First-principles data

In2TeCl [Pmmn, orthorhombic]; r2SCAN+rVV10; average QTAIM charge of In 0.73 e; average QTAIM charge of Te -0.69 e; average QTAIM charge of Cl -0.77 e